First-principles data

At the r2SCAN molecular dynamics level, the recoil ejection of TiCl from the surface of (100) surface of TiN, initially bare, with 1.4 chlorine atoms added per square nanometer (T = 0 K, supercell area 0.71 nm², one trajectory following a 8.739 eV outward normal recoil of the whole TiCl species, with its Ti atom 2.35 Å deeper than the topmost atom and 5 Ti–N bonds to the surface) shows an atomic-sphere magnetic moment of the TiCl group at t = 153.86 fs of 2.06 μ_B and an atomic-sphere magnetic moment of the TiCl group at t = 201.58 fs of 2.00 μ_B.
At the LAK on r2SCAN geometries level, a Ga atom (neighbours O at 1.77, 1.82 and 1.88 Å; H at 1.60 Å; nearest metal Zn at 2.93 Å; 1.59 Å from the defect) at an O vacancy holding one H (charge +1; as H on metal; the missing O was bonded to 2 Ga and 1 Zn; nearest metals Ga at 1.6 Å, Ga at 2.0 Å, Zn at 2.5 Å, Zn at 3.1 Å and Zn at 3.3 Å) in amorphous gallium-zinc oxide (1:1 Ga:Zn) (remark: such values missed their lab check; a learned potential made the glass; the sign means little, as η is near 1) shows a nuclear quadrupole coupling constant C_Q of ⁷¹Ga of -12.9 MHz and an EFG asymmetry parameter η of 0.94.
According to rev-vdW-DF2//r2SCAN+rVV10, the reaction O-H* + O-SiCl3* → (O)2SiCl2* + HCl (later ligand exchange; following O-H* + SiCl4 → O-SiCl3* + HCl; the grafted Si is bonded to two O of the surface) on ($\bar{1}$11) surface of monoclinic HfO$_{2}$, hydroxylated with 2.3 terminal and 2.3 bridging OH per nm² (simulation box cross-sectional area: 1.31 nm2) (remark: r2SCAN+rVV10 missed its lab check on barriers; other bonds change too; the forward barrier counts from a state in which a bond has already changed; the saddle may be that of another motion) has an energy barrier from an intermediate of 1.13 eV and a reverse barrier, transition-state energy minus that of an intermediate of 0.42 eV.
According to optB86b-vdW on r2SCAN geometries, K migration by the vacancy mechanism in RuTi in Pm-3m (on Ru's site, paired with a vacancy of Ru) (remark: the same calculation in r2SCAN missed its lab check) has a Q at fixed vacancy concentration of 3.43 eV.
At the rev-vdW-DF2 level, an ordered monolayer of the thiol C12H26S (R-SH → RS* + ½ H2, R = dodecyl) on clean palladium (111) surface (molecules packed at 3.81 per nm², 1 to a cell) (remark: r2SCAN+rVV10's magnetism here may be an artefact) shows a number of tail bonds in the gauche conformation of 0 per cell, an average number of molecule–surface bonds of 3 per molecule and an average adsorbate–substrate bond length d(S–Pd) of 2.43 angstrom.
According to RPBE-D3//r2SCAN+rVV10, SiH(NMe2)3 adsorbed on bare GaN(10-10) (associative (non-dissociative) adsorption at 1.01 nm⁻²) (remark: not checked against measurements; at best metastable, as a reacted form is lower in r2SCAN+rVV10) has an adsorption energy, defined as E(adsorbate/surface) − E(surface) − E(free adsorbate) of -1.80 eV.
At the r2SCAN level, an O atom (bonded to 3 Ga; 3.64 Å from the defect) at interstitial H (charge -1; as a hydroxyl; nearest metals Zn at 2.4 Å, Zn at 2.5 Å, Ga at 2.6 Å, Zn at 2.7 Å and Ga at 3.2 Å) in amorphous Ga-Zn oxide (Ga:Zn = 1:2) (remark: such values missed their lab check; a learned potential made the glass; the structure isn't a minimum in HSE06; metals trap two of the electrons, and in HSE06 such forms are almost never as stable as charge +1; includes a lasting rearrangement of the glass) shows an electric quadrupole coupling constant C_Q of the O-17 nucleus of 5.54 MHz and an EFG asymmetry parameter η of 0.30.
According to DD-RSH-CAM, a Rh-for-Al substitution (Rh$_{\mathrm{Al}}$) in Al$_{2}$SbAs in No. 115 (atomically ordered alloy) has a zero-phonon line for hole capture in charge state -1 of 1.05 eV, a reorganisation energy λ for hole capture by a centre of charge -1 of 0.22 eV, an average phonon energy for hole capture in charge state -1 of 25 meV, a lower bound on the HR factor for hole capture at charge -1 of 8.8, a classical activation barrier to radiationless hole capture at a centre of charge -1 of 0.78 eV and a peak emission energy E$_{em}$ for hole capture at charge -1 (if radiative) of 0.83 eV.
At the PBEsol level, interstitial B at the coincidence interface of tetragonal MoSi2(110) with Ru(0001) (one solute atom per 1.24 nm², matched at 7:19 surface cells, rotated by 4.2°, Ru strained by 1.6% and 1.3%) (remark: not checked against measurements; an idealized interface, with no sites tried inside the Ru) shows a segregation energy at the most stable site, relative to an interstitial site in bulk MoSi$_{2}$ (negative = favourable) of -1.71 eV.
According to r2SCAN, TaSi$_{2}$ in No. 180 (C40 structure, uniaxial tension along [2$\bar{1}$$\bar{1}$0], all other stress components relaxed) has a lowest vibrational frequency of a small supercell strained 15% in tension (rigid translations removed, imaginary shown as negative) of 1.14 THz.
At the ωB97M-V/SMD//B3LYP-D4 with no outer waters level, the aqueous species Ti(C$_{2}$H$_{5}$O$_{7}$P$_{2}$)(OH)(H$_{2}$O)$_{3}$⁻ (octahedral, doublet, ligand bound by 2 phosphoryl O, protonated at alcohol O and phosphoryl O; ligand, in any protonation state: 1-hydroxyethane-1,1-diphosphonate) shows a net atomic charge of titanium from intrinsic atomic orbitals of 1.35 e, a q(1-hydroxyethane-1,1-diphosphonate), IAO of -2.24 e, a partial charge on the hydroxide ligand from intrinsic atomic orbital analysis of -0.45 e, a ⟨q$_{IAO}$⟩ of the H₂O ligands of 0.11 e, a partial charge on the most positive H atom from intrinsic atomic orbital analysis of 0.433 e and an atomic spin population of titanium of 0.98.
According to LC-ωPBE-D3(BJ)/SMD//B3LYP-D4, the aqueous oxidation of the Si-Sn bond of SiF3-SnH3 (a cluster model of SiGeSn) by H2O2 (3 further explicit waters, etchant at 1 mol/L, multistep oxidation) (remark: this method missed its lab check) has a ΔG(INT1, adduct) at 25 °C relative to separated reactants of 29.9 kJ/mol, a Gibbs energy of the Si–O bond-forming transition state (TS2) at 25 °C measured from the reactants at infinite separation of 63.5 kJ/mol, a second-intermediate free energy referenced to the free reactants (adduct, 25 °C) of 57.3 kJ/mol and a Gibbs energy of the third transition state relative to the separated reactants (Sn-O forming, Si-Sn breaking, O-O breaking and H transfer, 25 °C) of 80.3 kJ/mol.